Within HSE (33% exact exchange) defect energies in mass action, Na-doped SnSe (10^18.25 cm⁻³) grown at 320 °C with an anion share of 1 (remark: in holes, at the solubility limit) is found to have a log10 of the doping limit per cubic centimeter of 18.87.

Within our DFT code (r²SCAN), tantalum-doped WSe2 with a dopant concentration of 10^17.1 cm⁻³, annealed at 425 °C after growth at 600 °C, an anion share of 0.3 and a hydrogen partial pressure of 10^−3.5 bar (remark: in holes, at the solubility limit) is found to have a log10 of the doping limit per cubic centimeter of 20.58.

synthetic diamond (C) grown at 1700 °C and containing boron impurities at 10^20 per cm³ was studied in HSE (25% exact exchange, 33% in cubic BN) defect energies in mass action (remark: in holes, at the solubility limit), where its log10 of the doping limit per cubic centimeter equals 18.43.

Within our DFT code (r²SCAN), Ge, doped with 10^20.35 cm⁻³ Ga, grown at 400 °C with 10^−1 bar of hydrogen, annealed at 300 °C (remark: in holes, at the solubility limit) is found to have a log10 of the doping limit per cubic centimeter of 20.58.

Within HSE06 defect energies in mass action, the 4H polytype of SiC containing 10^20.5 Al dopant atoms/cm³ after growth at 2200 °C in a 10^−0.5 bar hydrogen ambient with anion share 1 (remark: hydrogen from H2 or its compound with the anion, whichever gives it the lower chemical potential; in holes, at the solubility limit) is found to have a log10 of the doping limit per cubic centimeter of 19.38.

P-doped ZnTe (10^19.1 cm⁻³) grown at 1000 °C with an anion share of 0.2 was studied in VASP (PBEsol with hybrid band edges) (remark: in holes, at the solubility limit), where its log10 of the doping limit per cubic centimeter equals 19.37.

Be-doped BAs (10^18.72 cm⁻³) grown at 900 °C with an anion share of 0.33 was studied in HSE (25% exact exchange, 33% in cubic BN) defect energies in mass action (remark: in holes, at the solubility limit), where its log10 of the doping limit per cubic centimeter equals 19.04.

Within VASP (PBEsol with hybrid band edges), Zn-doped GaSe (10^16.5 cm⁻³) grown at 900 °C with an anion share of 0 (remark: in holes, at the solubility limit) is found to have a log10 of the doping limit per cubic centimeter of 14.70.

Within our DFT code (r²SCAN), 35% GaAs-alloyed GaP:Zn (N_Zn = 10^16 cm⁻³, T_growth = 1000 °C, anion share = 0.45) (remark: in holes, at the solubility limit) is found to have a log10 of the doping limit per cubic centimeter of 20.49.

a crystal of CuAlO2 with magnesium doping of 10^20.3 per cm³, thermally annealed at 600 °C following 910 °C growth at anion share 0.7 and copper share 1 under hydrogen at 10^0 bar was studied in our DFT code (r²SCAN) (remark: hydrogen from H2 or its compound with the anion, whichever gives it the lower chemical potential; in holes, at the solubility limit), where its log10 of the doping limit per cubic centimeter equals 20.63.

GaAs, doped with 10^20.7 cm⁻³ Be, grown at 1000 °C with anion share 0.75 and 10^−1 bar of hydrogen, annealed at 550 °C was studied in VASP (PBEsol with hybrid band edges) (remark: in holes, at the solubility limit), where its log10 of the doping limit per cubic centimeter equals 20.33.

Within VASP (PBEsol with hybrid band edges), Si_(1−x)Ge_x (x = 10%) doped with 10^18.1 cm⁻³ Ga and grown at 575 °C (remark: in holes, at the solubility limit) is found to have a log10 of the doping limit per cubic centimeter of 18.55.

Within VASP (PBEsol with hybrid band edges), 23% AlAs-alloyed GaAs grown at T = 400 °C and anion share 0.39 with doping levels of 10^18.65 cm⁻³ (Cd) and 10^16.5 cm⁻³ (Se) (remark: in holes, at the solubility limit) is found to have a log10 of the doping limit per cubic centimeter of 15.74.

Within VASP (PBEsol with hybrid band edges), Ta-doped WS2 (10^18.5 cm⁻³) grown at 800 °C with an anion share of 1 (remark: in holes, at the solubility limit) is found to have a log10 of the doping limit per cubic centimeter of 19.09.

Zn-doped GaSb (10^19.3 cm⁻³) grown at 525 °C with an anion share of 0.5 was studied in our DFT code (r²SCAN) (remark: in holes, at the solubility limit), where its log10 of the doping limit per cubic centimeter equals 20.61.

Within VASP (PBEsol with hybrid band edges), arsenic-doped ZnTe with a dopant concentration of 10^20.2 cm⁻³, annealed at 500 °C after growth at 900 °C, an anion share of 0.23 and a hydrogen partial pressure of 10^−1 bar (remark: in holes, at the solubility limit) is found to have a log10 of the doping limit per cubic centimeter of 19.34.

Within VASP (PBEsol with hybrid band edges), 575 °C-annealed BP with a BAs content of 40% and beryllium doping of 10^16.8 cm⁻³ (growth conditions: 900 °C, anion share 0, 10^−3 bar hydrogen) (remark: in holes, at the solubility limit) is found to have a log10 of the doping limit per cubic centimeter of 18.50.

Within VASP (PBEsol with hybrid band edges), 375 °C-annealed GaP with a GaAs content of 20% and mercury doping of 10^16.5 cm⁻³ (growth conditions: 725 °C, anion share 0.5, 10^−1.5 bar hydrogen) (remark: in holes, at the solubility limit) is found to have a log10 of the doping limit per cubic centimeter of 16.54.

BAs with 10% BP, doped with 10^18.75 cm⁻³ Be, grown at 900 °C with anion share 0.25 and 10^−3 bar of hydrogen, annealed at 575 °C was studied in HSE (25% exact exchange, 33% in cubic BN) defect energies in mass action (remark: in holes, at the solubility limit), where its log10 of the doping limit per cubic centimeter equals 19.00.

Within VASP (PBEsol), CdTe, doped with 10^17.8 cm⁻³ As, grown at 1000 °C with anion share 0.2 (remark: in holes, at the solubility limit) is found to have a log10 of the doping limit per cubic centimeter of 19.98.

sodium-doped SnS with a dopant concentration of 10^18.35 cm⁻³, annealed at 250 °C after growth at 250 °C, an anion share of 1 and a hydrogen partial pressure of 10^−2 bar was studied in HSE (33% exact exchange) defect energies in mass action (remark: hydrogen from H2 or its compound with the anion, whichever gives it the lower chemical potential; in holes, at the solubility limit), where its log10 of the doping limit per cubic centimeter equals 18.73.

Within VASP (PBEsol with hybrid band edges), GaAs, doped with 10^19.15 cm⁻³ Zn, grown at 800 °C with anion share 0.5 (remark: in holes, at the solubility limit) is found to have a log10 of the doping limit per cubic centimeter of 19.87.

10% GaAs-alloyed GaP:Be (N_Be = 10^19.1 cm⁻³, T_growth = 1000 °C, anion share = 0.45) was studied in HSE (33% exact exchange) defect energies in mass action (remark: in holes, at the solubility limit), where its log10 of the doping limit per cubic centimeter equals 19.48.

Ta-doped MoS2 (10^20.2 cm⁻³) grown at 1100 °C with an anion share of 0 was studied in VASP (PBEsol with hybrid band edges) (remark: in holes, at the solubility limit), where its log10 of the doping limit per cubic centimeter equals 20.59.

400 °C-annealed InAs with a GaAs content of 47% and zinc doping of 10^19.3 cm⁻³ (growth conditions: 500 °C, anion share 0.2, 10^−1 bar hydrogen) was studied in VASP (PBEsol) (remark: in holes, at the solubility limit), where its log10 of the doping limit per cubic centimeter equals 19.94.

Within VASP (PBEsol), 4H-SiC, doped with 10^18.6 cm⁻³ Al, grown at 1600 °C with anion share 1 (remark: in holes, at the solubility limit) is found to have a log10 of the doping limit per cubic centimeter of 19.63.

Within our DFT code (r²SCAN), 450 °C-annealed GaSb with a GaAs content of 45% and zinc doping of 10^20 cm⁻³ (growth conditions: 700 °C, anion share 0.5, 10^−1 bar hydrogen) (remark: in holes, at the solubility limit) is found to have a log10 of the doping limit per cubic centimeter of 20.66.

Within our DFT code (r²SCAN), CuGaSe2 containing 10^20.2 P atoms/cm³, grown at 950 °C, anion richness 0 (0 = anion-poor, 1 = anion-rich) and copper share 0.4 (remark: in holes, at the solubility limit) is found to have a log10 of the doping limit per cubic centimeter of 20.51.

Within VASP (PBEsol), Si grown at 1200 °C and doped with B to 10^19.8 cm⁻³ (remark: in holes, at the solubility limit) is found to have a log10 of the doping limit per cubic centimeter of 20.22.

GaP, doped with 10^18.3 cm⁻³ Zn, grown at 800 °C with anion share 0.5 and 10^−1.5 bar of hydrogen, annealed at 625 °C was studied in VASP (PBEsol) (remark: in holes, at the solubility limit), where its log10 of the doping limit per cubic centimeter equals 20.25.

Within HSE (25% exact exchange in Si, 33% in Ge) defect energies with mass action, Ge, doped with 10^19.75 cm⁻³ Al, grown at 675 °C with 10^−1.5 bar of hydrogen, annealed at 675 °C (remark: in holes, at the solubility limit) is found to have a log10 of the doping limit per cubic centimeter of 20.43.

775 °C-annealed WS2 with a WSe2 content of 25% and tantalum doping of 10^20.7 cm⁻³ (growth conditions: 1100 °C, anion share 0.6, 10^−3 bar hydrogen) was studied in our DFT code (r²SCAN) (remark: hydrogen from H2 or its compound with the anion, whichever gives it the lower chemical potential; in holes, at the solubility limit), where its log10 of the doping limit per cubic centimeter equals 20.88.